At the r2SCAN meta-GGA level, an O atom (bonded to 2 Ga and 1 Zn; 2.98 Å from the defect) at an O vacancy holding one H (charge +1; as H on metal; the missing O was bonded to 1 Ga and 2 Zn; nearest metals Zn at 1.6 Å, Zn at 1.9 Å, Ga at 2.8 Å, Ga at 3.2 Å and Ga at 3.4 Å) in a-Ga-Zn-O (cation ratio Ga:Zn = 1:1) (remark: such values missed their lab check; a learned potential made the glass; includes a lasting rearrangement of the glass) shows a nuclear quadrupole coupling constant C_Q of ¹⁷O of -4.04 MHz and an EFG tensor asymmetry of 0.89. According to r2SCAN meta-GGA, an O atom (bonded to 4 Zn; 3.05 Å from the defect) at an O vacancy (charge 0; the missing O was bonded to 1 In and 3 Zn; nearest metals Zn at 1.5 Å, Zn at 1.5 Å, In at 2.1 Å, Zn at 2.5 Å and Zn at 3.0 Å) in a-In-Zn-O (cation ratio In:Zn = 1:3) (remark: such values missed their lab check; a learned potential made the glass; it may ionize in a larger cell) has a nuclear quadrupole coupling constant C_Q of ¹⁷O of -2.33 MHz and an EFG tensor asymmetry of 0.58. At the r2SCAN meta-GGA level, an O atom (neighbours Ga at 1.89 Å (which has 4 O), Zn at 1.92 Å (4 O), Zn at 2.04 Å (4 O); 3.27 Å from the defect) at interstitial H (charge -1; as H on metal; nearest metals In at 1.8 Å, In at 1.9 Å, Zn at 2.7 Å, Zn at 3.4 Å and In at 3.4 Å) in amorphous In-Ga-Zn-O (In:Ga:Zn = 5:1:3) (remark: such values missed their lab check; a learned potential made the glass; usually not the lowest form at this charge; includes a lasting rearrangement of the glass) shows a nuclear quadrupole coupling constant C_Q of ¹⁷O of 4.12 MHz and an EFG tensor asymmetry of 0.47. According to HSE06 on r2SCAN geometries, an O atom (bonded to 2 Ga and 1 Zn; 2.73 Å from the defect) at interstitial H (charge -1; as a hydroxyl; nearest metals Ga at 2.4 Å, In at 2.5 Å, Ga at 2.5 Å, Zn at 2.6 Å and Zn at 2.6 Å) in amorphous In-Ga-Zn oxide (In:Ga:Zn = 5:1:6) (remark: such values missed their lab check; a learned potential made the glass; it may ionize in a larger cell; metals trap two of the electrons, and in HSE06 such forms are almost never as stable as charge +1; includes a lasting rearrangement of the glass) has a nuclear quadrupole coupling constant C_Q of ¹⁷O of 5.36 MHz. At the LAK on r2SCAN geometries level, an O atom (bonded to 2 In, 1 Ga and 1 Zn at 1.87 to 2.24 Å) in amorphous In-Ga-Zn-O (In:Ga:Zn = 2:3:1) (pristine, quenched model 7) (remark: such values missed their lab check; a learned potential made the glass) shows a nuclear quadrupole coupling constant C_Q of ¹⁷O of 3.85 MHz. At the LAK on r2SCAN geometries level, an O atom (bonded to 4 In at 2.07 to 2.23 Å) in In2O3 (amorphous) (pristine, quenched model 6) (remark: such values missed their lab check; a learned potential made the glass) shows a nuclear quadrupole coupling constant C_Q of ¹⁷O of -3.08 MHz. According to r2SCAN meta-GGA, an O atom (bonded to 2 In and 2 Zn; 2.55 Å from the defect) at interstitial H (charge +1; as a hydroxyl; nearest metals Zn at 2.5 Å, In at 2.6 Å, In at 2.6 Å, In at 3.0 Å and Zn at 3.2 Å) in a-In-Zn-O (cation ratio In:Zn = 5:1) (remark: such values missed their lab check; a learned potential made the glass; the sign means little, as η is near 1) has a nuclear quadrupole coupling constant C_Q of ¹⁷O of 1.84 MHz and an EFG tensor asymmetry of 0.99. At the r2SCAN with semicore states level, an O atom (bonded to 3 Ga at 1.82 to 2.02 Å) in a-In-Ga-O (cation ratio In:Ga = 1:2) (pristine, quenched model 3) (remark: such values missed their lab check; a learned potential made the glass) shows a nuclear quadrupole coupling constant C_Q of ¹⁷O of 4.87 MHz. According to r2SCAN meta-GGA, an O atom (bonded to 3 In and 1 Zn; 3.46 Å from the defect) at an O vacancy with one H 3.3 Å away (charge -1; as H on metal; the missing O was bonded to 3 In and 1 Zn; the metals nearest to the vacant site are In at 1.8 Å, In at 1.9 Å, In at 2.0 Å, In at 3.4 Å and In at 3.5 Å) in a-In-Zn-O (cation ratio In:Zn = 2:1) (remark: such values missed their lab check; a learned potential made the glass; metals trap two of the electrons, and in HSE06 such forms are almost never as stable as charge +1) has a nuclear quadrupole coupling constant C_Q of ¹⁷O of 2.29 MHz and an EFG tensor asymmetry of 0.36. At the HSE06 on r2SCAN geometries level, an O atom (bonded to 1 In and 2 Ga; 1.59 Å from the defect) at interstitial H (charge +1; as a hydroxyl; nearest metals Ga at 2.4 Å, In at 2.6 Å, In at 2.6 Å, In at 2.7 Å and In at 2.9 Å) in a-In-Ga-O (cation ratio In:Ga = 1:1) (remark: such values missed their lab check; a learned potential made the glass) shows a nuclear quadrupole coupling constant C_Q of ¹⁷O of 3.26 MHz. At the LAK on r2SCAN geometries level, an O atom (bonded to 2 Ga and 1 Zn at 1.81 to 1.98 Å) in a-Ga-Zn-O (cation ratio Ga:Zn = 5:1) (pristine, quenched model 6) (remark: such values missed their lab check; a learned potential made the glass) shows a nuclear quadrupole coupling constant C_Q of ¹⁷O of 4.45 MHz. At the r2SCAN meta-GGA level, an O atom (bonded to 2 In and 2 Zn; to 2 In and 1 Zn without the defect; 2.75 Å from the defect) at an O vacancy holding two H (charge 0; as two H on metals; the missing O was bonded to 1 In, 1 Ga and 2 Zn; nearest metals In at 2.1 Å, Zn at 2.1 Å, Zn at 2.1 Å, Ga at 2.5 Å and Zn at 3.4 Å) in amorphous In-Ga-Zn-O (In:Ga:Zn = 1:1:2) (remark: such values missed their lab check; a learned potential made the glass) shows a nuclear quadrupole coupling constant C_Q of ¹⁷O of 3.49 MHz and an EFG tensor asymmetry of 0.32. At the LAK on r2SCAN geometries level, an O atom (neighbours Ga at 1.86 Å (which has 5 O), Ga at 1.89 Å (3 O), In at 2.11 Å (5 O); 2.44 Å from the defect) at an O vacancy (charge 0; the missing O was bonded to 3 Ga; nearest metals Ga at 1.4 Å, Ga at 1.6 Å, Ga at 2.8 Å, Ga at 3.2 Å and Ga at 3.4 Å) in amorphous In-Ga oxide (In:Ga = 1:5) (remark: such values missed their lab check; a learned potential made the glass) shows a nuclear quadrupole coupling constant C_Q of ¹⁷O of 5.46 MHz and an EFG tensor asymmetry of 0.15. According to r2SCAN meta-GGA, an O atom (bonded to 2 Ga and 1 Zn; 2.73 Å from the defect) at an O vacancy holding one H (charge +1; as H on metal; the missing O was bonded to 2 Ga and 1 Zn; nearest metals Ga at 1.8 Å, Ga at 1.8 Å, Zn at 2.6 Å, Zn at 3.2 Å and Ga at 3.4 Å) in amorphous In-Ga-Zn-O (In:Ga:Zn = 1:3:6) (remark: such values missed their lab check; a learned potential made the glass) has a nuclear quadrupole coupling constant C_Q of ¹⁷O of 4.94 MHz and an EFG tensor asymmetry of 0.27. At the LAK on r2SCAN geometries level, an O atom (bonded to 2 Ga and 1 Zn at 1.82 to 1.96 Å) in amorphous In-Ga-Zn-O (In:Ga:Zn = 1:4:1) (pristine, quenched model 7) (remark: such values missed their lab check; a learned potential made the glass) shows a nuclear quadrupole coupling constant C_Q of ¹⁷O of -4.53 MHz. At the HSE06 on r2SCAN geometries level, an O atom (bonded to 1 In, 1 Ga and 1 Zn; 3.34 Å from the defect) at an O vacancy with one H 3.0 Å away (charge -1; as H on metal; the missing O was bonded to 1 In and 2 Zn; the metals nearest to the vacant site are In at 1.5 Å, Zn at 1.7 Å, Zn at 2.6 Å, Ga at 3.1 Å and Zn at 3.1 Å) in amorphous In-Ga-Zn-O (In:Ga:Zn = 1:1:4) (remark: such values missed their lab check; a learned potential made the glass; metals trap two of the electrons, and in HSE06 such forms are almost never as stable as charge +1) shows a nuclear quadrupole coupling constant C_Q of ¹⁷O of 4.89 MHz.